Calculated properties

MgFe$_{2}$B$_{2}$ in I4/mmm, tetragonal by SOGGA11 => net moment 0.0 μB/atom
UIr$_{2}$Ge$_{2}$ in I4/mmm, tetragonal by PBEsol+SOC (remark: not the ground state; doubtful) => net moment 0.3 μB/atom
Ru$_{3}$Ge in Fm$\bar{3}$m, cubic by r2SCAN+rVV10 => net moment 0.8 μB/atom
Fe$_{2}$Co$_{3}$Ge in P$\bar{3}$m1, trigonal by MS1 => net moment 1.8 μB/atom
TiCuAgF$_{8}$ in P3m1, trigonal, at 16 GPa by DFT (PBEsol) (remark: doubtful) => net moment 0.0 μB/atom
SrBiFeNbO6 in R3 by LDA+U => net moment 0.4 μB/atom
FePdS2 in P-6m2, -3% uniaxial strain along [0001] by DFT (PBEsol) (remark: doubtful) => net moment 0.0 μB/atom
Pd$_{3}$Ni$_{4}$ in Imm2, orthorhombic, FM by DFT (PBEsol) => net moment 0.5 μB/atom
Mn$_{2}$Co$_{5}$Pt in P4mm, tetragonal, +1% isotropic strain within the (110) plane by DFT (PBEsol) => net moment 1.9 μB/atom
Fe2Pd6Au in Fmmm, spins ferromagnetic by DFT (r2SCAN) => net moment 0.9 μB/atom
HfV2Te4 in C2/m by hybrid DFT (HSE06) (remark: not the ground state) => net moment 0.8 μB/atom
NaCl-type neptunium monophosphide by PBEsol+SOC => net moment 1.5 μB/atom
Co$_{2}$Ru$_{4}$Ni$_{6}$Cu$_{3}$ in C2/m, monoclinic, uniaxial [010] strain of -1.5% by DFT (r2SCAN) => net moment 0.5 μB/atom
Co$_{5}$Ni$_{3}$ in I$\bar{4}$m2, tetragonal by r2SCAN-L => net moment 1.3 μB/atom
Co$_{5}$Ga$_{3}$ in Cmmm, orthorhombic by DFT (r2SCAN) => net moment 0.7 μB/atom
LaIrBiO6 in P-31c, on the lattice of LaIrSbO6 by DFT (r2SCAN) => net moment 0.1 μB/atom